Simulation summary

Compound	Symmetry	Method	Reflectance trough wavelength [nm]	Minimum reflectance of the dip [%]
Rh3 Ta1 Zn2	Cmmm	r²SCAN	570	47
In1 Mg2 Sn3	P4/mmm	r²SCAN	720	78